According to r²SCAN, N$_{3}$W$_{2}$Zr$_{3}$ (P4/nmm, no. 129) has a shear modulus of 161 GPa and a Young's modulus E of 404 GPa.